1. HfWO₅ (Pm, #6), +2% isotropic strain within the (001) plane: r²SCAN cell length a 6.533 Å, b 3.851 Å, c 7.336 Å, mass per unit volume 7.963 g/cc, nearest-neighbor distance averaged over all atoms 1.903 Å, d_min(Hf–first shell) 1.960 Å